First-principles data

Calculations on Cs8As2Te (Immm) with r2SCAN+rVV10 shifted to the HSE06 gap yield a refractive index along the a axis at 589 nm of 2.85, a n<sub>b</sub>(589 nm) of 2.67 and a refractive index along the c axis at 589 nm of 3.05.